| crystal | case | functional | remark | initial-state Zr 3d binding-energy shift from the perfect crystal (one atom 3.3 Å from the defect's centre) [eV] | initial-state Zr 3d binding-energy shift from the perfect crystal (one atom 3.4 Å from the defect's centre) [eV] | initial-state Zr 3d binding-energy shift from the perfect crystal (one atom 3.5 Å from the defect's centre) [eV] | initial-state Zr 3d binding-energy shift from the perfect crystal (one atom 3.6 Å from the defect's centre) [eV] | initial-state Zr 3d binding-energy shift from the perfect crystal (one atom 3.7 Å from the defect's centre) [eV] | initial-state Zr 3d binding-energy shift from the perfect crystal (one atom 4.0 Å from the defect's centre) [eV] |
|---|---|---|---|---|---|---|---|---|---|
| monoclinic ZrO2 | silicon–hydrogen defect pair (Si_Zr–H_i), in the q = +1 charge state | DFT-r2SCAN | such values missed their lab check, which had only other elements | 0.27 | 0.04 | 0.58 | 0.08 | 0.09 | 0.23 |